When a neutral boron-site vacancy (VB) (site 2 of 4) in FeNi5B6 [Amm2] (36-atom simulation cell, with respect to the elemental phases) is calculated with SevenNet-l3i5 (machine-learned potential), the defect formation enthalpy ΔH_f is 0.46 eV.
We ran MS-B86bl on a neutral Si interstitial in ZrNbSi2As2 [P4mm] (24-atom cell, from the pure elements) (remark: doubtful: it includes the strain energy of another functional's geometry) and found that its defect formation enthalpy ΔH_f is 2.77 eV.
We ran N12 on a neutral tantalum-site vacancy (VTa) (site 2 of 7) in ordered Ta0.8125Nb0.1875 [Amm2] (32-atom simulation cell, Nb-rich chemical potentials) (remark: doubtful: it includes the strain energy of another functional's geometry) and found that its defect formation enthalpy ΔH_f is 3.21 eV.
We ran SevenNet-l3i5 (machine-learned potential) on a neutral Cu interstitial in BeCdZn2S4 [R3m] (32-atom cell, from the pure elements) and found that its defect formation enthalpy ΔH_f is 1.04 eV.